Calculated properties

Formula; Space group; Case; Functional; Result
YScO3; R3c; -; DFT-PBEsol; V/N 12.6 Å³/atom
IrMnSnTi; F-43m; -; DFT-PBEsol; incompressibility 220 GPa
AuLiZr; I4mm; on the lattice of ZrAuCu; DFT-HSE06; computed E_gap 0.00 eV
Ga₃Pd₂; P-3m1; -; DFT-HSE06; lowest q = 0 optical phonon frequency ν_opt (minus sign if imaginary) 96.84 1/cm
Ba₂Li₂S₅Zr; C2/m; -1% biaxial strain in the (001) plane; WC; "strain energy Es 1.582 meV per atom; direction-averaged in-plane stress σip (positive for tension) -1.093 GPa"
ordered Ga₀.₈Al₀.₂N; I-4m2; -; PET-OMAD-S (machine-learned potential); V/N 11.2 Å³/atom
Hf4AsN2S; P-6m2; -; HISS; computed E_gap 0.00 eV
I₄KNaTl₂; P2/m; -3% uniaxial strain along [100]; GW (G0W0 from r2SCAN); computed lowest direct band-gap energy E_dir 4.496 eV